Computed values

Task: estimate the WC result for Sr2ZrPtO6 [#87] (remark: doubtful).
Answer: hole mass (harmonic mean over directions) 1.870 m_e

Task: estimate the HISS result for ScMnGe [#139].
Answer: volume 19 Å³/atom

Q: What does r²SCAN give for NbCo2Ag [Fm-3m]?
A: The volume is 13 Å³/atom.

Task: estimate the HSE06 result for Ta4Mo3Ir [Pmmm] (+2.4% biaxial strain in the (001) plane, other dimensions held).
Answer: density of states within about 0.2 eV of the Fermi level 0.501 states/eV per atom, energy relative to the unstrained cell 32.90 meV/atom and mean in-plane stress, positive in tension 12.51 GPa

Q: What does r²SCAN+rVV10 give for Sn2As2Te5 [#156] (P3m1 ordering, 21% unlike pairs)?
A: The density of states within about 0.4 eV of the Fermi level is 0.175 states/eV per atom and the energy relative to the P-3m1 order with 29% unlike pairs is 0.280 meV/atom.

Q: What does PET-OMat-S (machine-learned potential) give for BaGe3Te4 [#6]?
A: The lowest optical phonon at the zone centre (negative if imaginary) is 25.02 cm⁻¹.

Task: estimate the optB86b-vdW result for NiPdIn2 [#47] (P4/mmm atomic arrangement) (remark: doubtful: it includes the strain energy of another functional's geometry).
Answer: energy relative to the Pmmm order 14.65 meV/atom

Q: What does PET-MAD-S 1.6 (machine-learned potential) give for NbNiGe [Pnma] (-2% biaxial strain in the (001) plane)?
A: The energy relative to the unstrained cell is 10.68 meV/atom and the mean in-plane stress, positive in tension is -6.231 GPa.

Q: What does PBEsol give for FeRh2S4 [#2] (under uniaxial strain of +2% in the [001] direction)?
A: The net moment is 0.0 μB/atom.

Q: What does PET-OMat-S (machine-learned potential) give for W2AuSe4 [Fd-3m]?
A: The energy of formation is 0.1 eV/atom.

Task: estimate the HSE06 result for Al9In3N2 [P-3m1].
Answer: volume 17 Å³/atom

Q: What does PET-OMat-S (machine-learned potential) give for Fe2Ir4Ni3 [C2/m] (remark: not the ground state)?
A: The bulk modulus is 188 GPa.